{"formula": "the reaction Ti(N(CH3)2)2(NH3)Cl2* → Ti(N(CH3)2)2(NH2)Cl2* + H* on N/Ti-terminated TiN(100)", "xc": "rev-vdW-DF2", "remark": "this method puts whole depositions too far uphill", "ΔE_rxn (species adsorbed separately) [eV]": 0.47}
{"formula": "dissociation of adsorbed CH₃OH into adsorbed CH₃O and H on F-precovered Ru(0001) (11.8 F atoms per nm²)", "case": "1.02 nm² of surface per periodic cell", "xc": "r2SCAN+rVV10//rev-vdW-DF2", "remark": "not checked against measurements", "ΔE_rxn (species adsorbed separately) [eV]": 0.82}
{"formula": "reaction H2* → 2 H* on Al/Cu-terminated θ-CuAl2(101)", "xc": "rev-vdW-DF2", "remark": "not checked against measurements", "ΔE_rxn (species adsorbed separately) [eV]": -0.45}
{"formula": "vitreous Hf₂Si₂O₅N₂", "case": "reaction Hf-O + HCl → Hf-Cl + H-O of one molecule with one Hf-O bond, at one 2.02 Å bond picked for a low transition state, with the attacked Hf bonded to 3 O and 2 N, and the leaving O to 1 Si and 1 Hf at an angle of 104° to the bond", "xc": "r2SCAN on r2SCAN+rVV10 geometries", "remark": "the same calculation in r2SCAN+rVV10 missed its lab check on reaction energies; a learned potential made the glass; the search is unsure in glasses with a metal; the attacked bond doesn't fully break", "Δ_rE relative to the infinitely separated molecule and glass, negative if exoergic [eV]": 0.38}